Computed values

Compound, Symmetry, Functional, Remark, Result
InAl2NP2, Imm2, DFT-PBEsol, doubtful, hole effective mass mh* harmonically averaged over directions 0.514 m_e
FrScTe2, P63/mmc, SG4, -, hole effective mass mh* harmonically averaged over directions 0.319 m_e; Hill-averaged shear modulus GH 18.10 GPa; Young's modulus (Voigt–Reuss–Hill average) 45.60 GPa; single-crystal elastic constant C11 49.25 GPa; single-crystal elastic constant C12 19.78 GPa